DFT results

At the DFT (LDA) level, the (100) face of monoclinic ordered MnSi0.5Ge0.5 (space group P2_1, no. 4) (d_slab = 13.7 Å) shows a density of states within about 0.2 eV of the Fermi level of 0.755 states/eV per atom, a spin polarisation near the Fermi level of -24.59 % and a largest spin moment on one atom of 2.600 μB.
According to DFT-PBEsol, the (100) surface of Ge3C (space group P-4m2) (5.4 Å film) has a work function of 4.82 eV.
According to rev-vdW-DF2, a sheet of BaSnF4 (space group P4/nmm) (2 layers) has a mean distance to the nearest neighbour of 2.345 Å, a height between the outermost atoms of 19.33 Å and a mean spacing of the layers of 11.01 Å.
At the PET-OMat-S (machine-learned potential) level, the (100) face of orthorhombic palladium nickel germanide PdNiGe (space group Pmn2_1, no. 31) (d_slab = 3.9 Å) shows a surface energy of 1.29 J/m².
At the revPBE level, the (110) surface of Ba2YTaO6 (space group Fm-3m) (11.9 Å film) shows an ionization potential of 5.01 eV.
At the DFT-PBE level, the neutral hafnium vacancy (V_Hf) (next to 6 N) in trigonal Hf3CN2 (space group P-3m1, no. 164) (24 atoms/cell) shows a mean outward shift of the defect site's first shell of neighbours of 0.113 Å and a largest shift of a host atom of 0.113 Å.
According to DFT-PBE, the (010) face of orthorhombic Ge2N2O (space group Cmc2_1, no. 36) (d_slab = 8.8 Å) has a surface energy of 1.44 J/m².
According to r²SCAN+D3(BJ), Sn substituting for In (site 1 of 3) in In3Ga2AlSb6 (space group P1) (1 in 6) has a computed gap between filled and empty levels of 0.000 eV.